DFT results

When a F_O-Hᵢ pair in romarchite (SnO) (charge +2, atom: Sn with 3 O at 2.11 to 2.33 Å and 1 F at 2.48 Å, 2.5 Å from the defect) is calculated with DFT (r2SCAN), the ground-state partial charge on tin from Bader analysis is 1.31 e and the change in Sn Bader charge relative to the perfect crystal is -0.01 e.